Calculated properties

crystal  symmetry  functional  vibrational free energy (50 K) [meV/atom]  vibrational free energy (100 K) [meV/atom]  vibrational free energy (200 K) [meV/atom]  vibrational free energy (298 K) [meV/atom]  vibrational free energy (600 K) [meV/atom]  vibrational free energy (1000 K) [meV/atom]
hexagonal GaSn3Zr5  No. 193  r²SCAN  28  24  4  -28  -167  -411
orthorhombic MgNa2O4Si  No. 33  r²SCAN  75  74  65  50  -33  -196
ZnPdTeO6  P-31c  r²SCAN  73  72  64  50  -29  -188
triclinic F3Ge3O4P  No. 1  r²SCAN  64  61  46  23  -84  -280
orthorhombic BaCl6Na4  No. 63  r2SCAN+rVV10  26  22  0.0  -33  -177  -427
trigonal MnS2  No. 164  r2SCAN+rVV10  46  45  33  13  -91  -286
TmFeO3  Pnma  r2SCAN+U  62  60  51  34  -56  -230
orthorhombic GeKNO  No. 29  r²SCAN  66  64  53  34  -59  -238
monoclinic CuO7P2Pb  No. 14  r²SCAN  85  83  73  56  -28  -191
cubic La6Mg23P  No. 225  r²SCAN  31  27  8  -21  -155  -392
cubic BaBiF7  No. 205  r²SCAN  47  44  29  5  -109  -317
orthorhombic C7H6CuN4  No. 63  r2SCAN+rVV10  197  196  192  184  140  44
RhAs2  P21/c  r²SCAN  37  35  21  -3  -120  -334
BaSr2S3  P-3m1  r2SCAN+rVV10  28  24  3  -28  -169  -414
monoclinic Ca2MoO6Zn  No. 14  r²SCAN  62  60  51  34  -56  -230
BaCu2Se2  Pnma  r²SCAN  20  14  -13  -51  -213  -488
cubic BaPdSi  No. 198  r²SCAN  28  23  0.0  -34  -180  -433
monoclinic GeO6Pt2  No. 12  r2SCAN+rVV10  79  78  71  59  -14  -163
tetragonal AgInSe4Sn  No. 82  r2SCAN+rVV10  23  16  -11  -50  -211  -485
tetragonal Bi2IO4Pr  No. 123  r²SCAN  43  39  22  -5  -127  -346
WMo3Te2Se6  P-6m2  r2SCAN+rVV10  35  31  15  -12  -138  -363
L12 AlNi3  -  r²SCAN  43  41  30  8  -98  -298
orthorhombic FeMnP  -  r²SCAN  50  48  38  19  -79  -267
hexagonal Mn3Ni  No. 194  r²SCAN  34  32  16  -10  -132  -353
orthorhombic Ba2GaS5Sc  No. 36  r2SCAN+rVV10  35  31  13  -15  -144  -374
SrGeIrO6  P-31c  r²SCAN  70  68  59  42  -43  -211
rhombohedral HgK2Rb2Sb2  No. 166  r2SCAN+rVV10  12  1  -37  -86  -283  -603
hexagonal BO9Tb3W  No. 173  r²SCAN  76  74  65  48  -37  -203
Ba3ZnON2  P4/mmm  r²SCAN  36  31  9  -22  -160  -401
monoclinic Hf2Lu2O7  No. 12  r²SCAN  61  58  46  26  -74  -261
monoclinic B2Ba2CaO6  No. 12  r²SCAN  82  80  69  51  -38  -207
Sr2PdH4  Pnma  r²SCAN  92  89  77  57  -33  -204